Simulation summary

Calculations on a (11-20)-oriented MgHgS2 surface in R-3m, rhombohedral (5.9 Å film) with WC yield an electron affinity of 3.46 eV.